{"formula": "NaLi5S3", "sg": "Imm2", "xc": "r²SCAN+rVV10", "rigidity modulus [GPa]": 26, "Young's modulus [GPa]": 65}